Task: estimate the GGA-PBEsol result for antiperovskite MgCo3C.
Answer: electronic density of states near the Fermi level (within about 0.4 eV) 0.921 states/eV per atom, spin polarisation in the vicinity of the Fermi level -28.62 % and maximum spin magnetic moment on a single atom 0.378 Bohr magnetons

Task: estimate the HSE06 hybrid DFT result for an isolated sheet of HfNbSn2S8.
Answer: electronic density of states near the Fermi level (within about 0.4 eV) 0.230 states/eV per atom

Q: What does DFT-LDA give for a S dopant on a Se site (S_Se) (site 1 of 3) in Sc6SbSe5 (#12) (1-in-20 replacement)?
A: The electronic density of states near the Fermi level (within about 0.4 eV) is 0.559 states/eV per atom.

Task: estimate the HSE06 hybrid DFT result for Ba2Ag4SbAs3 (C222).
Answer: electronic density of states near the Fermi level (within about 0.4 eV) 0.242 states/eV per atom